{"formula": "cubic MgTaOs2", "sg": "#225", "xc": "r²SCAN", "shear modulus [GPa]": 109, "modulus of elasticity in tension [GPa]": 284}
{"formula": "cubic MnCo", "sg": "#221", "xc": "r²SCAN", "shear modulus [GPa]": 119, "modulus of elasticity in tension [GPa]": 299}
{"formula": "orthorhombic ScHfSi2", "sg": "#38", "xc": "r²SCAN", "shear modulus [GPa]": 87, "modulus of elasticity in tension [GPa]": 213}
{"formula": "tetragonal Zr8N5", "sg": "#115", "xc": "r²SCAN", "shear modulus [GPa]": 86, "modulus of elasticity in tension [GPa]": 224}
{"formula": "cubic KB6", "sg": "#221", "xc": "r²SCAN", "shear modulus [GPa]": 113, "modulus of elasticity in tension [GPa]": 266}
{"formula": "Mn3Sb5O9I3", "sg": "P-1", "xc": "r2SCAN+U+rVV10", "shear modulus [GPa]": 13, "modulus of elasticity in tension [GPa]": 34}
{"formula": "cubic Ni2GaO4", "sg": "#227", "xc": "r²SCAN", "shear modulus [GPa]": 52, "modulus of elasticity in tension [GPa]": 144}
{"formula": "L10 FePd", "xc": "r²SCAN", "shear modulus [GPa]": 73, "modulus of elasticity in tension [GPa]": 193}